DFT results

According to optB86b-vdW, spinel CdCr2Se4 in Fd-3m has a longitudinal wave velocity v_l of 4.28 km s⁻¹, a transverse speed of sound of 2.06 km s⁻¹ and a Θ_D of 242 K. In experiments on CdCr2Se4 (Fd-3m), the Debye temperature is 360 K (spinel, 90 K).
At the PBEsol level, rock-salt NbC in Fm-3m shows a longitudinal wave velocity v_l of 8.79 km s⁻¹, a transverse speed of sound of 5.24 km s⁻¹ and a Θ_D of 771 K. Measurements on it find a Debye temperature of 740 K (NaCl type, from elastic constants).
At the optB88-vdW level, La3Se4 in I-43d shows a longitudinal wave velocity v_l of 4.03 km s⁻¹, a transverse speed of sound of 2.07 km s⁻¹ and a Θ_D of 230 K. When it is measured, the Debye temperature is 195 K (calorimetric).
At the BLYP level, rock-salt HfN in Fm-3m shows a longitudinal wave velocity v_l of 5.71 km s⁻¹, a transverse speed of sound of 3.23 km s⁻¹ and a Θ_D of 462 K. Measurements on HfN (Fm-3m) find a Debye temperature of 421 K (B1, calorimetric, computed per mole of metal atoms, not per mole of all atoms, low-temperature specific heat).